compound & space group & system & method & result \\
\hline
orthorhombic Cu$_3$Ti & Pmmn & -2% [010] uniaxial strain & OFR2 & density of states within about 0.2 eV of the Fermi level 0.650 states/eV per atom \\
orthorhombic InMg$_3$Ni$_2$Rh$_2$ & Fmmm & under biaxial strain of +3% in the (100) plane, other dimensions fixed & r2SCAN+rVV10 & density of states within about 0.2 eV of the Fermi level 0.245 states/eV per atom; energy relative to the unstrained cell 21.96 meV/atom; mean in-plane stress, positive in tension 7.583 GPa \\
tetragonal IrO$_2$ & P4$_2$/mnm & ε = +2% along [100], all other strain components zero & r2SCAN & density of states within about 0.2 eV of the Fermi level 0.496 states/eV per atom; Drude plasma energy (mean over directions) 3.844 eV; resistivity times mean free path, ρλ (mean over directions) 12.07 10⁻¹⁶ Ω m²; energy relative to the unstrained cell 4.449 meV/atom; uniaxial stress, positive in tension 6.592 GPa \\
cubic AgPdY$_2$ & Fm-3m & - & HSEsol & density of states within about 0.2 eV of the Fermi level 0.578 states/eV per atom; mean Fermi velocity 6.624 10⁵ m/s \\
orthorhombic Al$_2$Hf & Cmmm & - & LDA & density of states within about 0.2 eV of the Fermi level 0.330 states/eV per atom \\
tetragonal AsCu$_2$LaSi & I4mm & - & PBEsol & density of states within about 0.2 eV of the Fermi level 0.336 states/eV per atom; Drude plasma energy (mean over directions) 3.278 eV; Drude plasma energy (in the basal plane) 3.388 eV; Drude plasma energy (along c) 3.046 eV; resistivity times mean free path, ρλ (mean over directions) 24.13 10⁻¹⁶ Ω m²; resistivity times mean free path, ρλ (in the basal plane) 24.03 10⁻¹⁶ Ω m² \\
rhombohedral Al$_3$FeYZr & R3m & - & AM05 & density of states within about 0.2 eV of the Fermi level 1.035 states/eV per atom; spin polarisation near the Fermi level -9.43 %; largest spin moment on one atom 1.869 μB \\
tetragonal Pt₂FeCr & I4̄m2 & - & HSE06 & density of states within about 0.2 eV of the Fermi level 0.383 states/eV per atom; largest spin moment on one atom 3.702 μB \\